Calculated properties

hydroxylated monoclinic HfO2(-111), with 2.3 terminal OH and 2.3 bridging OH per nm², reaction O-Hf(NEtMe)3* + O → O-HfO(NEtMe)2* + NEtMe (ligand's substitution by a radical; following O-H* + Hf(NEtMe)4 → O-Hf(NEtMe)3* + HNEtMe; the grafted Hf is bonded to two O of the surface), 1.31 nm² cell | r2SCAN+rVV10 (remark: not checked against measurements) | E<sub>rxn</sub> (separated products vs. separated reactants) -2.68 eV | reaction energy at the most stable site found, from separated reactants to separated products -2.75 eV
Si on Ga's site with added H near the interface of pseudomorphic Al0.25Ga0.75N on GaN(0001), Al<sub>0.25</sub>Ga<sub>0.75</sub>N/GaN interface 1, gallium-polar (0001) orientation of the GaN, 3.6 Å into the GaN | r²SCAN (remark: one site in one model; the passivant doesn't stay bonded at the defect; not checked against measurements) | E<sub>b</sub>(H) at constant q = +1 (vs. free H atom, E<sub>b</sub> > 0 means bound) -0.65 eV | binding energy with respect to free atomic hydrogen (positive if favorable) for a Fermi level at the GaN valence band edge 2.12 eV | binding energy with respect to free atomic hydrogen for a mid-gap Fermi level in GaN (positive means favourable) 0.94 eV
β-gallia [C2/m], gold at the gallium position, charge +1, spin 1/2, on the Ga site with 6 O at a mean 2.00 Å, about C1 symmetry, nucleus: Au with 6 O at 1.99 to 2.25 Å, part of the defect and with the most spin | PBEsol on HSE06 geometries (remark: transition-metal guests' couplings missed their lab check; the orbital term is left out, and may be large) | ¹⁹⁷Au isotropic hyperfine coupling constant -31.0 MHz | axial hyperfine constant b of the ¹⁹⁷Au nucleus (where A∥ = a + 2b) 17.3 MHz
ZrSSe over HfSe<sub>2</sub> (Se, Zr and S planes from the bottom up) at the AbC AcB/AbC BaC midpoint stacking, stacking written from the bottom layer up, anion sites capitalized, lattice mismatch fully accommodated by strain | rev-vdW-DF2 (remark: not checked against measurements) | electrostatic potential jump from the vacuum below to the vacuum above 6.2 mV
gas-phase protolysis TaH3Cp2 + HBr → TaH2Cp2Br + H2 | transition-state theory with Eckart tunneling on ωB97M-V//ωB97X-D3(BJ) (remark: this method missed its lab check on rates) | base-10 logarithm of the high-pressure-limit probability of reaction per collision at 100 °C -10.3 | base-10 logarithm of the high-pressure-limit probability of reaction per collision at 200 °C -8.8 | base-10 logarithm of the high-pressure-limit probability of reaction per collision at 300 °C -7.7 | base-10 logarithm of the high-pressure-limit probability of reaction per collision at 400 °C -7.0
Ir [Fm-3m], cleavage through a sheet of Sc on Ir sites in the (111) plane, 3.91 Sc per nm² or 1 per 4 primitive cells of the plane, neutral cell, cut between atomic planes 2.22 Å apart | PBEsol on rescaled r2SCAN geometries (remark: not checked against measurements) | energy per unit cross-sectional area to cleave into two relaxed surfaces 5.11 J m-2
gaseous GaCl3(CO), name: carbonyltrichlorogallium | binary-encounter-Bethe (BEB) theory on G0W0 levels//ωB97X-D3(BJ) (remark: not checked against measurements) | σ<sub>ion</sub> (total, electron impact, 12 eV) 0.0295 Å² | σ<sub>ion</sub> (total, electron impact, 15 eV) 1.88 Å² | σ<sub>ion</sub> (total, electron impact, 20 eV) 5.32 Å² | σ<sub>ion</sub> (total, electron impact, 30 eV) 10.2 Å² | σ<sub>ion</sub> (total, electron impact, 50 eV) 14.1 Å² | σ<sub>ion</sub> (total, electron impact, 70 eV) 15.0 Å²
the reaction Mo((CH3)3CNH)((CH3)3CN)N* + H* → Mo((CH3)3CN)N* + (CH3)3CNH2* on Mo/N-terminated β-Mo2N(001) | r2SCAN+rVV10//rev-vdW-DF2 (remark: this method puts whole depositions too far uphill; the program warned about an electronic state) | reaction energy with each species adsorbed separately 0.85 eV
orthorhombic (Pca2_1) HfO<sub>2</sub>(001) ferroelectric capacitor with W-terminated WN(0001) electrodes at zero bias, 8 cation layers thick, NiAs-type WN strained to match the film, abrupt interfaces, single domain, polarization referenced to cubic fluorite | RPBE on r2SCAN+rVV10 geometries (remark: the same calculation in r2SCAN+rVV10 missed its lab check; the electrode is strained by up to 6.7%; includes any change in the interface's bonding) | electron barrier with polarization pointing away from the electrode minus that with it pointing toward the electrode -0.49 eV
amorphous In-Ga oxide (In:Ga = 3:1), O atom (bonded to 2 In and 1 Ga; 3.40 Å from the defect) at an O vacancy (charge 0; the missing O was bonded to 2 In and 1 Ga; nearest metals In at 1.6 Å, Ga at 1.6 Å, In at 2.3 Å, In at 3.2 Å and Ga at 3.5 Å) | r²SCAN (remark: such values missed their lab check; a learned potential made the glass) | ¹⁷O quadrupolar coupling constant C_Q 4.14 MHz | EFG tensor asymmetry 0.29
reaction Cu(hfac)2(g) + 2 [Al(CH3)2Cl]2(g) + 21/2 H2(g) → CuAl(s) + Al(hfac)(CH3)2(g) + 2 Al(CH3)Cl2(g) + CH3CCH(g) + C2H4(g) + 4 CH4(g) + 2 H2O(g) + 6 HF(g), hfac: hexafluoroacetylacetonate | rev-vdW-DF2 (remark: this method missed its lab check, putting depositions too far uphill) | ΔE<sub>rxn</sub> (electronic) -5.72 eV | Δ<sub>r</sub>G at 200 °C, p<sub>i</sub> = 1 bar for every gas -7.90 eV | Δ<sub>r</sub>G at 300 °C, p<sub>i</sub> = 1 bar for every gas -8.62 eV | Δ<sub>r</sub>G at 400 °C, p<sub>i</sub> = 1 bar for every gas -9.30 eV
AlN (aluminium nitride) [P6<sub>3</sub>mc], (10-10) cleavage through a layer of substitutional Cd on Al sites, B4 structure, planar density of cadmium atoms 1.62/nm², equivalent to 1 in 4 primitive cells of the plane, zero net cell charge, atomic layers 1.79 Å apart at the cleavage plane, each half ending in Al and N | PBEsol on rescaled r2SCAN geometries (remark: not checked against measurements) | change in work of separation per Cd solute atom vs. the undoped crystal, without surface relaxation -1.73 eV | maximum traction under rigid separation (estimated at the r2SCAN peak-traction opening) 39.3 GPa | peak traction change Δσ<sub>max</sub>/σ<sub>max</sub>,0 relative to the pure crystal (estimated at the r²SCAN peak opening) -6.7 %
clean AlAs(110) surface, reaction Te(C2H5)2(g) → TeC2H5* + C2H5* (dissociative adsorption; TeC2H5 goes to the As atom and C2H5 to the Al atom) at two bonded surface atoms (bare Al and bare As), 1.36 nm² supercell | HSE06-D3(BJ)//r2SCAN+rVV10 (remark: its k-points omit Γ, so the gap may be too wide) | calculated energy gap of the unreacted thin slab including surface states 2.20 eV | E<sub>HOMO</sub> − E<sub>vac</sub> of the slab before the reaction step -6.00 eV | vacuum-referenced LUMO level of the slab prior to the reaction -3.81 eV | calculated E<sub>gap</sub> (thin slab, incl. surface states, TS) 0.84 eV | calculated gap between the highest occupied and lowest unoccupied levels of the thin slab bearing the adsorbed products (surface states included) 2.24 eV
the reactant complex of the gas-phase ligand exchange Cu(P(CH3)3)Cp + AlCl3 → Cu(P(CH3)3)Cl + AlCpCl2, singlet | ωB97X-D3(BJ) | Cu–C distance (bond broken in the reaction) 2.19 angstrom | Mayer bond order of the Cu–C bond broken in the reaction 1.13 | Al–Cl distance (bond broken in the reaction) 2.11 angstrom | Mayer bond order of the Al–Cl bond broken in the reaction 1.13 | Cu-Cl bond distance (bond that forms during the reaction) 5.19 angstrom | Mayer bond order of the new Cu–Cl bond made by the reaction 0.00
amorphous In-Ga-Zn oxide (In:Ga:Zn = 5:1:3), Zn atom (bonded to 4 O; 3.84 Å from the defect) at an O vacancy holding two H (charge +2; as one H on metal and a hydroxyl; the missing O was bonded to 2 In, 1 Ga and 1 Zn; nearest metals In at 2.2 Å, Zn at 2.2 Å, In at 2.3 Å, Ga at 2.3 Å and In at 3.4 Å) | LAK on r2SCAN geometries (remark: such values missed their lab check; a learned potential made the glass) | ⁶⁷Zn NQCC (C_Q) -21.5 MHz
the gas-phase dissociative ionization e⁻ + Pt(CO)3(CNMe) → Pt(CO)3⁺ + CNMe + 2 e⁻, CNMe: methyl isocyanide | ωB97M-V//ωB97X-D3(BJ) (remark: not checked against measurements; far from the other functionals) | 0 K thermochemical threshold energy 9.18 eV